Computed values

compound; case; method; zero-point energy correction to the activation energy [eV]; ZPE contribution to the reaction energy, taken to the separated products [eV]
Si(001)-(2×1) with all other surface sites capped by H; reaction Br* + H* → HBr(g) (recombinative desorption) at neighbouring atoms of two dimers in one row (Si-Br and Si-H), 2.36 nm² simulation cell; r2SCAN+rVV10; -0.15; -0.08